Computed values

We ran transition-state theory on optB88-vdW//r2SCAN+rVV10 (no better than guessing on published processes) on the initial uptake of Mo(CO)6 after the inhibitor CF3COOH (100 Pa; a layer with a one-molecule gap in each cell wherever it stays) on bare W(110) versus amorphous Si3N4 with 4.3 NH2 and 4.3 NH per nm² (precursor at 10 Pa) (remark: r2SCAN+rVV10 missed its lab check on sticking probabilities; first steps on ideal surfaces, not a film's selectivity; one patch of a glass that a learned potential made; the slab has a lower form; this approach missed its lab check on selectivity; uptake on Si3N4 may be too high; uptake on W(110) is rough) and found that its log10 of the uptake rate on W(110) over that on Si3N4 (150 °C) is 11.3, its log10 of the uptake rate on W(110) over that on Si3N4 (250 °C) is 9.6 and its log10 of the uptake rate on W(110) over that on Si3N4 (350 °C) is 8.4.